Pm-3m BaZrO3(100) on F-43m SiC(110) by r2SCAN+rVV10 with HSE06 band edges → valence-band offset (film minus the substrate) -2.72 eV, conduction-band offset (film minus the substrate) -0.265 eV
cubic BaZrO3(100)/monoclinic Li3TaO4(001) heterojunction by r2SCAN+rVV10 with HSE06 band edges → valence-band offset (film minus the substrate) 0.451 eV, conduction-band offset (film minus the substrate) -1.03 eV
cubic GaP(110)/ilmenite-type CaSnO3(01-12) heterojunction by r2SCAN+rVV10 with HSE06 band edges → valence-band offset (film minus the substrate) 2.99 eV, conduction-band offset (film minus the substrate) 0.404 eV
ZrSSe on MoSSe by r2SCAN+rVV10 with HSE06 band edges (remark: this method failed a lab check: barrier for holes) → valence-band offset (bottom layer minus the top layer) 0.692 eV
cubic GaSb(110)/cubic PbTe(100) by r2SCAN+rVV10 → work of separation W_sep 0.321 J/m^2, smallest cross-interface atomic separation 2.72 angstrom, interface dipole barrier 0.469 eV
Hf6IrSb2 (P-62m) by DFT-r2SCAN → net magnetic moment μ 0.00 μB per atom
amorphous AlLaO3 on GaN by DFT-r2SCAN (remark: a learned potential made the glass) → gate dielectric density 4.78 g/cm3, high-frequency dielectric constant of the insulator 3.42
Cu(001) on MgO(001) (rock salt structure) by r2SCAN+rVV10 with HSE06 band edges → Ec − EF at the interface 3.59 eV
YCuSn (P63mc), partner: sapphire(0001) by DFT-r2SCAN → interfacial work of adhesion to the α-alumina (0001) surface, computed with r2SCAN 1.62 J/m^2, W_adh/(2γ_film) on a sapphire(0001) substrate calculated with r²SCAN 0.53
cubic SrTiO3(110)/β-Ba2TiO4(10-1) by r2SCAN+rVV10 → work of separation W_sep 1.53 J/m^2, smallest cross-interface atomic separation 1.82 angstrom, interface dipole barrier 1.73 eV
Fm-3m Ag(111) on P63/mmc V2AlC(0001) by r2SCAN+rVV10 → work of separation W_sep 3.57 J/m^2, smallest cross-interface atomic separation 2.83 angstrom, Φ(film) − Φ(substrate) -0.425 eV
Re4Ta3Zr (R3m, #160) by DFT-r2SCAN → K0 266 GPa
cubic CsCl(110)/tetragonal CuGaS2(101) heterojunction by r2SCAN+rVV10 with HSE06 band edges → valence-band offset (film minus the substrate) -2.16 eV, conduction-band offset (film minus the substrate) 2.25 eV
Cmcm ZrSi(010) on F-43m ZnS(110), fit 2 by r2SCAN+rVV10 → smallest cross-interface atomic separation 2.49 angstrom, interface dipole barrier -0.597 eV
1L-ZrSSe/1L-PtSSe by r2SCAN+rVV10 → interlayer binding energy 14.5 meV Å⁻², interfacial distance 3.43 angstrom, interfacial dipole step ΔV 0.0924 eV
Fm-3m Ca(100) on Fddd TiSi2(001), fit 3 by r2SCAN+rVV10 → work of separation W_sep 1.69 J/m^2, smallest cross-interface atomic separation 2.84 angstrom, Φ(film) − Φ(substrate) -0.854 eV